Simulation summary

Compound	Space group	experimental value	Functional	ε_inf	Frequency of the lowest-lying optic mode at the zone centre [cm⁻¹]	Frequency of the highest optical mode at the Γ point (LO–TO splitting included) [cm⁻¹]
SiO2	Fdd2	SiO2 (amorphous): electronic permittivity = 2.25	r2SCAN	2.32	63	1279